Ba<sub>3</sub>SrZn<sub>3</sub>Cl<sub>14</sub> [P31m]; PBEsol+D3 (remark: doubtful: it includes the strain energy of another functional's geometry); formation energy per atom -2.31 eV atom⁻¹
SrPbSn2O6 [P4/nbm]; DFT-HSE06; formation energy per atom -1.86 eV atom⁻¹
Cu<sub>4</sub>MnTe<sub>4</sub> [I-42m]; SCAN (remark: doubtful: it includes the strain energy of another functional's geometry); formation energy per atom -0.16 eV atom⁻¹
In<sub>6</sub>Ag<sub>2</sub>Ga [P-3m1]; DFT-r2SCAN; formation energy per atom 0.04 eV atom⁻¹
Cu<sub>2</sub>Ge<sub>2</sub>PBi<sub>3</sub> [C2]; DFT-PBEsol; formation energy per atom 0.18 eV atom⁻¹
VS2 [P63mc]; PET-OMAD-S (machine-learned potential) (remark: doubtful: it includes the strain energy of another functional's geometry); formation energy per atom -0.95 eV atom⁻¹
RbSnTe2 [I4/mcm]; optB86b-vdW (remark: doubtful: it includes the strain energy of another functional's geometry); formation energy per atom -0.60 eV atom⁻¹
Cs<sub>2</sub>PdH<sub>6</sub> [Fm-3m]; PET-MAD-S 1.6 (machine-learned potential); formation energy per atom -0.25 eV atom⁻¹
Ge<sub>2</sub>ZrTiO<sub>6</sub> [Pm]; DFT-r2SCAN; formation energy per atom -2.54 eV atom⁻¹
CaGa<sub>2</sub>SiO<sub>6</sub> [Cc]; DFT-r2SCAN; formation energy per atom -2.67 eV atom⁻¹
Rb<sub>2</sub>Ag<sub>2</sub>HfSe<sub>4</sub> [C222]; DFT-r2SCAN; formation energy per atom -1.14 eV atom⁻¹
Na<sub>4</sub>Li<sub>4</sub>HfSnO<sub>8</sub> [P-1]; MACE-MPA-0 (machine-learned potential); formation energy per atom -2.15 eV atom⁻¹
Ga<sub>2</sub>SbPAs<sub>2</sub> [P3m1]; MACE-MPA-0 (machine-learned potential); formation energy per atom -0.18 eV atom⁻¹
Sc<sub>4</sub>IrCoPd<sub>2</sub> [R-3m]; vdW-DF2 (remark: doubtful: it includes the strain energy of another functional's geometry); formation energy per atom -0.80 eV atom⁻¹
C<sub>2</sub>GeSi [R3m]; BEEF-vdW (remark: doubtful: it includes the strain energy of another functional's geometry); formation energy per atom 0.38 eV atom⁻¹
Sc<sub>9</sub>Al<sub>3</sub>N<sub>2</sub> [P-3m1]; DFT-HSE06 (remark: doubtful: it includes the strain energy of another functional's geometry); formation energy per atom -0.90 eV atom⁻¹
Ta<sub>2</sub>GaSi [P6<sub>3</sub>/mmc]; DFT-PBEsol; formation energy per atom -0.06 eV atom⁻¹
BaCaV<sub>2</sub>O<sub>7</sub> [C2]; r2SCAN+D3(BJ)-ATM; formation energy per atom -3.01 eV atom⁻¹
SnSbO<sub>4</sub> [I-4m2]; DFT-PBEsol; formation energy per atom -1.49 eV atom⁻¹
Nb10Pb7 [P-31m]; optB86b-vdW (remark: doubtful: it includes the strain energy of another functional's geometry); formation energy per atom 0.29 eV atom⁻¹
ordered InTe0.25Se0.25S0.5 [P1, triclinic]; MACE-MPA-0+D3(BJ) (machine-learned potential); formation energy per atom -0.48 eV atom⁻¹
Y2PdMn3Sn4 [P-4m2]; PET-OMat-S (machine-learned potential); formation energy per atom -0.24 eV atom⁻¹
GaInPAs [Ima2]; optB88-vdW; formation energy per atom -0.28 eV atom⁻¹
Ir<sub>3</sub>RhPt<sub>2</sub> [P3m1]; DFT-PBEsol; formation energy per atom 0.08 eV atom⁻¹
Sr<sub>2</sub>CrTaO<sub>6</sub> [P4/mcc]; DFT-r2SCAN (remark: not the ground state); formation energy per atom -3.14 eV atom⁻¹
MnCr<sub>2</sub>GeSe<sub>6</sub> [R3]; BLYP (remark: doubtful: it includes the strain energy of another functional's geometry); formation energy per atom -0.36 eV atom⁻¹
HfPd5 [Cmmm]; DFT-r2SCAN; formation energy per atom -0.65 eV atom⁻¹
K<sub>2</sub>Li<sub>2</sub>HfS<sub>4</sub> [C2/m]; DFT-r2SCAN; formation energy per atom -1.68 eV atom⁻¹
VMnCoPt [Pmmm]; DFT-r2SCAN (remark: doubtful); formation energy per atom -0.43 eV atom⁻¹
Ni<sub>2</sub>PdAuSn<sub>2</sub> [P4/nmm]; DFT-PBEsol; formation energy per atom -0.23 eV atom⁻¹
Li2Ba2AsBi [Amm2]; DFT-PBEsol; formation energy per atom -0.92 eV atom⁻¹
CsYMnCl6 [P-31m]; BLYP (remark: doubtful: it includes the strain energy of another functional's geometry); formation energy per atom -2.04 eV atom⁻¹